DFT results

Formula & Symmetry & Case & Method & Remark & ΔE_sub [eV] \\
\hline
α-quartz germania & - & bismuth on the germanium site, sublattice concentration 1/9 & DFT-PBEsol & - & 3.33 \\
magnesium iridium copper oxide (Mg2IrCuO6) & No. 146 & cadmium on the copper site, sublattice concentration 1/4 & DFT-HSE06 & doubtful: the cell isn't fully relaxed & -1.52 \\
alpha-lanthanum metaborate & - & aluminum on the boron site (3-fold site), sublattice concentration 1/12 & TM & doubtful: it includes the strain energy of another functional's geometry & -0.85 \\
δ-chromium & - & silicon at a substitutional site (14-fold site), sublattice concentration 1/32 & DFT-r2SCAN & - & -0.70 \\
yttrium iridium oxide (YIrO4) & No. 14 & sulfur on the oxygen site (site 1 of 4), sublattice concentration 1/32 & MS-PBEl & doubtful: it includes the strain energy of another functional's geometry & 2.94 \\
Pb3Sn2S4Se & No. 5 & copper on the lead site (site 3 of 3), sublattice concentration 1/15 & N12 & doubtful: it includes the strain energy of another functional's geometry & 0.94 \\
rock-salt TiC & Fm-3m & Si substituting for C, 1 in 27 & DFT-PBEsol & - & 3.04 \\
β-arsenic tritelluride & No. 166 & silicon on the tellurium site (3-fold site), sublattice concentration 1/21 & SOGGA & doubtful: it includes the strain energy of another functional's geometry & 1.41 \\
potassium tritelluride & No. 62 & cesium on the potassium site, sublattice concentration 1/24 & r2SCAN+rVV10 & doubtful: it includes the strain energy of another functional's geometry & -0.04 \\
Mg2Cd4Se5Te & P1 & I substituting for Se (site 5 of 5), 1 in 20 & SG4 & doubtful: it includes the strain energy of another functional's geometry & 0.91 \\
titanium boride (Ti2B3) & No. 15 & carbon on the boron site (site 3 of 3), sublattice concentration 1/30 & DFT-r2SCAN & - & 0.47 \\
CaGe2O5 & No. 2 & hydrogen on the oxygen site (site 1 of 5), sublattice concentration 1/20 & GAM & doubtful: it includes the strain energy of another functional's geometry & 3.65 \\
Ge2N2O & No. 8 & zinc on the germanium site, sublattice concentration 1/12 & r2SCAN+D3(BJ)-ATM & doubtful: it includes the strain energy of another functional's geometry & 4.25 \\
cadmium zinc telluride (CdZn7Te8) & No. 156 & aluminum on the zinc site (site 5 of 7), sublattice concentration 1/21 & MACE-MPA-0 (machine-learned potential) & - & 0.36 \\
1T-titanium disulfide & No. 164 & lithium on the titanium site, sublattice concentration 1/9 & DFT-r2SCAN & doubtful: it includes the strain energy of another functional's geometry & 4.87 \\
intermetallic MgRh2Bi4 & No. 166 & lead on the magnesium site, sublattice concentration 1/4 & DFT-r2SCAN & - & 0.93 \\
zirconium titanium nitride (ZrTi2N3) & No. 164 & oxygen on the nitrogen site (site 2 of 4), sublattice concentration 1/24 & DFT-HSE06 & - & -1.63 \\
γ′-TaCo3 & - & palladium on the tantalum site, sublattice concentration 1/8 & DFT-PBEsol & - & 2.88 \\
CoAl5 & I4/mcm & Fe substituting for Co, 1 in 4 & DFT-PBEsol & - & 0.43 \\
Heusler Co2FeSi & - & rhenium on the silicon site, sublattice concentration 1/8 & SevenNet-0 (machine-learned potential) & - & 1.68 \\
strontium bismuth oxide (SrBiO3) & No. 15 & tin on the bismuth site (site 2 of 2), sublattice concentration 1/8 & DFT-PBEsol & - & -1.37 \\
Ta3Al & Pm-3n & Zr substituting for Ta, 1 in 24 & DFT-r2SCAN & - & 0.21 \\
ruthenium silicide (Ru2Si) & No. 62 & manganese on the silicon site, sublattice concentration 1/8 & DFT-PBEsol & - & 1.28 \\
francium sodium copper phosphide (FrNa2Cu3P2) & No. 166 & cesium on the francium site, sublattice concentration 1/4 & PET-MAD-S 1.6 (machine-learned potential) & - & -0.02 \\
Ni5Si2 & P2/m & Au substituting for Ni (11-fold site), 1 in 20 & DFT-r2SCAN & - & 1.20 \\
Ag3SiF7 & No. 8 & antimony on the silicon site, sublattice concentration 1/4 & DFT-HSE06 & doubtful: it includes the strain energy of another functional's geometry & 6.19 \\
Ga6P2As3Sb & No. 25 & magnesium on the gallium site (site 1 of 4), sublattice concentration 1/12 & DFT-PBEsol & doubtful & 0.33 \\
InN & F-43m & Pt substituting for In, 1 in 27 & DFT (LDA) & doubtful: it includes the strain energy of another functional's geometry & 3.74 \\
Ga5Al3P5As3 & Pm & S substituting for P (site 5 of 5), 1 in 10 & DFT-r2SCAN & - & 0.33 \\
niobium silicide (Nb3Si2) & No. 127 & cadmium on the silicon site, sublattice concentration 1/12 & DFT-PBEsol & - & 2.61 \\
intermetallic Mg2NbRh4In & No. 123 & gold on the rhodium site, sublattice concentration 1/16 & PET-OMat-S (machine-learned potential) & - & 1.00 \\
chalcopyrite cadmium tin arsenide & - & tellurium on the tin site, sublattice concentration 1/8 & mBEEF & doubtful: it includes the strain energy of another functional's geometry & 1.90 \\